DFT results

r2SCAN meta-GGA predicts that BaSn5 (space group P6/mmm) has a cohesive energy E_coh of 3.34 eV per atom.

r2SCAN meta-GGA predicts that CaSnO3 (space group Pnma) has a cohesive energy E_coh of 5.27 eV per atom.

r2SCAN+rVV10 gives ZrS3 (space group P21/m) a cohesive energy E_coh of 5.24 eV per atom.

r2SCAN meta-GGA gives wurtzite-stannite Cu2CdSiS4 a cohesive energy E_coh of 3.80 eV per atom.

r2SCAN meta-GGA predicts that K2Si4O9 wadeite has a cohesive energy E_coh of 5.92 eV per atom.

r2SCAN meta-GGA predicts that ilmenite NiTiO3 (space group R-3) has a cohesive energy E_coh of 6.03 eV per atom.

r2SCAN meta-GGA predicts that cubic perovskite KNiF3 has a cohesive energy E_coh of 4.26 eV per atom.

r2SCAN+rVV10 gives cubic Laves phase ZrMo2 a cohesive energy E_coh of 6.12 eV per atom.

r2SCAN+rVV10 gives β-CdTeO3 a cohesive energy E_coh of 3.77 eV per atom.

r2SCAN meta-GGA predicts that K2AgVS4 (space group Fddd) has a cohesive energy E_coh of 3.74 eV per atom.

r2SCAN meta-GGA predicts that TiOBr (space group Pmmn) has a cohesive energy E_coh of 5.35 eV per atom.

r2SCAN+rVV10 predicts that LuFe2O4 (space group R-3m) has a cohesive energy E_coh of 6.08 eV per atom.